DFT results

With SevenNet-l3i5 (machine-learned potential), we obtain for ordered NbW0.5Mo1.5 in No. 35 (-2% equibiaxial strain in (001)) an E_strain of 10.11 meV atom⁻¹ and an average in-plane stress (tensile positive) of -5.246 GPa. Calculations on WSnO5 in No. 31 (uniaxial strain ε = +3% along [100]) with PET-OMat-S (machine-learned potential) (remark: doubtful) yield an E_strain of 8.630 meV atom⁻¹ and a σ (uniaxial, tension positive) of 6.140 GPa.